## Cs2ZnGe3Te8 [P212121], on the r2SCAN+rVV10 structure
r2SCANh results
theoretical energy band gap: 1.19 eV
experiment: band gap = 1.07 eV (orthorhombic)